{"formula": "(210) CuLa4 surface", "sg": "I4/m", "xc": "r2SCAN", "workfunction [eV]": 2.94}
{"formula": "(10-12) AlGd2Ru3 surface", "sg": "P6_3/mmc", "xc": "r2SCAN", "workfunction [eV]": 3.14}